Simulation summary

Q: What does PET-OMat-S (machine-learned potential) give for InAlAsSb [Pmm2]?
A: The average volume per atom is 29.7 Å³ per atom.

Q: What does DFT (LDA) give for Ca2P [R-3m]?
A: The average volume per atom is 32.1 Å³ per atom.